Computed values

When AlNbO3 in Pca2_1 (temperature: 300) is calculated with Boltzmann equation in PET-MAD, on a structure that the potential relaxed and DFT didn't, the average κL at 300 K (MLIP, BTE) is 34.18 W/m·K, the BTE-calculated κ_latt in the direction of easiest heat flow at 300 K (ML interatomic potential) is 52.62 W/m·K, the MLIP-BTE phonon thermal conductivity at 300 K, minimised over all directions is 7.31 W/m·K, the MLIP-based Boltzmann-transport lattice thermal conductivity anisotropy (highest/lowest direction) at 300 K is 7.20, the mean lattice contribution to the thermal conductivity at 300 K with all elements monoisotopic (Boltzmann equation, machine-learnt potential) is 34.21 W/m·K and the mean ratio of phonon linewidth to phonon frequency at 300 K from the Boltzmann equation with MLIP force constants is 0.68 %. When LiMg11HgAu5Al6O24 in P-1 (gap: HSE06, wavelength: 589, thickness: 500) is calculated with r2SCAN with spin-orbit coupling, by independent particles and with the shift to HSE06's gap, at 589 nm, the real part of the refractive index at 589 nm including spin-orbit effects (provided the direct gap exceeds the photon energy) is 2.59 and the birefringence Δn at 589 nm for a photon energy below the direct gap with spin-orbit coupling included is 0.723. When Cu2Te in P6_3/mmc (start: PBEsol) is calculated with G₀W₀@PBEsol, the excited-electron lifetime at 2 eV from one-shot GW on top of PBEsol is 8.5 fs, the electron λ_inel (2 eV, G₀W₀ on PBEsol) is 7.7 nm, the hole lifetime at 2 eV (G0W0 on PBEsol) is 9.0 fs, the hole inelastic mean free path at 2 eV (G0W0 on top of PBEsol) is 2.0 nm and the electron λ_inel (5 eV, G₀W₀ on PBEsol) is 2.3 nm. We ran r2SCAN+rVV10 with the gap of G₀W₀@r2SCAN, with independent particles on ZnB2Se4 in Pban (gap: G0W0, wavelength: 532, pitch: 239, height: 266) and found that its Re(ñ) of the film at 532 nm is 2.32 and its film extinction coefficient at 532 nm is 0.00. When β-LiPb is calculated with r2SCAN, for the best-conducting or the mean polarisation (remark: above a zero of ε1 at 4.28 eV that is too damped to count), the energy of the lowest-lying plasmon mode for the most conducting or the mean polarization is 12.71 eV. When CdZnAsP in P212121 is calculated with r2SCAN meta-GGA, the volumetric mass density is 5.77 g/cm³, the energy relative to competing phases is 87 meV/atom and the cohesive energy Ec is 2.36 eV atom⁻¹. When the (010) surface of Li3PS4 in Pmn21 is calculated with r2SCAN+rVV10, the γ_surf is 0.36 J/m². We ran r2SCAN meta-GGA on RbSnF3 in Pnma and found that its modulus of rigidity (G) is 10 GPa and its tensile modulus is 26 GPa. When ScV4C4H in I4/m is calculated with r2SCAN meta-GGA, the magnetic moment per atom is 0.00 μB/atom. When the (211) facet of InGa in P4/mmm is calculated with GGA-PBEsol, the γ_surf is 0.50 J/m². When the (201) surface of NaCa2Y2AsS4 in C2/m is calculated with r2SCAN+rVV10, the γ_surf is 0.85 J/m². We ran G₀W₀@PBEsol on 3R-NbS2 (start: PBEsol) and found that its hole lifetime at 2 eV (G0W0 on PBEsol) is 3.0 fs, its hole inelastic mean free path at 2 eV (G0W0 on top of PBEsol) is 1.1 nm and its electron λ_inel (5 eV, G₀W₀ on PBEsol) is 0.4 nm. We ran r2SCAN meta-GGA on SrTi3N4 in R-3m and found that its volumetric mass density is 5.45 g/cm³, its energy relative to competing phases is 144 meV/atom, its cohesive energy Ec is 6.01 eV atom⁻¹ and its electronic DOS g(EF) is 0.28 per eV per atom. We ran r2SCAN meta-GGA on BaRe2O8 in P31m and found that its ΔHf is -2.21 eV atom⁻¹. We ran r2SCAN meta-GGA on Li2Pd5In2 in P4/mmm (spin-orbit: if heavy) and found that its electrical resistivity due to phonon scattering at 300 K in the direction of highest conductivity (r²SCAN plus any spin-orbit coupling correction) is 9.51 μΩ-cm, its ratio of worst-direction to best-direction resistivity in r2SCAN, after any SOC correction is 1.25, its ρph(77 K) from Ziman's formula (r2SCAN, with any SOC correction) is 2.05 μΩ-cm, its r2SCAN phonon-limited temperature coefficient of resistivity α at 300 K with any correction for spin-orbit coupling is 0.356 % per K, its electron mean free time in the Drude model at 300 K is 19.8 fs and its ħω_p (r²SCAN) is 4.75 eV. We ran MPB, on r2SCAN with the gap of HSE06 on Li2HfNbIrPtGa2 in R3m (gap: HSE06, wavelength: 1550, height: 310) and found that its smallest centre-to-centre separation of a waveguide pair at λ = 1550 nm is 777 nm.